Calculated properties

When CuAl5Se8 (F-43m) is calculated with DFT (r2SCAN), the density-of-states mass of the electrons is 0.17 mₑ, the electron mass in the lightest direction is 0.19 mₑ, the electron mass in the heaviest direction is 0.19 mₑ, the electrons' distance to the next band at their edge is 0.22 eV, the density-of-states mass of the holes is 6.49 mₑ and the hole mass in the lightest direction is 1.13 mₑ.